## AgCu<sub>2</sub>Sn<sub>4</sub> (space group C2/m, No. 12)
r2SCAN meta-GGA results
average distance from the Ag site to its 8 nearest neighbors: 2.844 Å